Calculated properties

Calculations on IrRhNiAl3 (P3m1, No. 156) with SOGGA yield a density of electronic states g(E) within roughly 0.4 eV on either side of the Fermi level of 0.496 states/eV per atom.